polar orthorhombic (Pca21) Hf0.5Zr0.5O2 with Mg on 6.25% of the cation sites and compensating vacancies on 3.12% of the O sites, (001) film, 0% biaxial strain, Hf15Zr15Mg2O62 SQS cell, single domain, axis 1 = long axis, axis 3 ∥ P (fluorite reference) / r2SCAN+rVV10 (remark: not checked against measurements) / clamped-film piezoelectric coefficient d33,f along the film normal: -1.84 pm/V
AlN (wurtzite, P6_3mc), (0001) thin film under -2% epitaxial strain, equal biaxial, single domain / DFT-r2SCAN (remark: not checked against measurements) / clamped-film piezoelectric coefficient d33,f along the film normal: 2.56 pm/V